Calculated properties

r2SCAN predicts that Hf2NiAl8 [P4/mmm, tetragonal] has a mean E_vac for a set of vacancies of 0.86 eV.
r2SCAN gives Mn3Ir [P63/mmc] a mean E_vac for a set of vacancies of 1.72 eV.
r2SCAN gives Fe14CoGe [Cmmm, orthorhombic] a mean E_vac for a set of vacancies of 1.48 eV.
r2SCAN+rVV10 predicts that BaPd2BiSb [P2_1/m, monoclinic] has a mean E_vac for a set of vacancies of 1.22 eV.